DFT results

ωB97X-D3(BJ) predicts that gaseous SbCl3(thf)⁻ (doublet, in loosely held pieces, anion of: trichloro(tetrahydrofuran)antimony) has a minimum Sb-Cl distance of 2.368 Å and an antimony–oxygen distance of 4.714 Å.